Simulation summary

When AgMg4Sr (space group Pmma) is calculated with DFT-r2SCAN, the net moment is 0.00 μB/atom.
We ran r²SCAN+rVV10 on Na4PbO4 (space group P-1) and found that its net moment is 0.00 μB/atom.
We ran DFT-r2SCAN on W2CuErO8 (space group P2/c) (remark: 4f moments left out) and found that its net moment is 0.00 μB/atom.
We ran DFT-r2SCAN on bismuth selenite (Bi2(SeO3)3) (space group P21/c) and found that its net moment is 0.00 μB/atom.